DFT results

[r2SCAN+rVV10] Ca5Al2Sb6 [Pbam]: calculated Kane energy at the minimum direct band gap = 0.02 eV
[r2SCAN] scheelite-type calcium molybdate: calculated Kane energy at the minimum direct band gap = 0.00 eV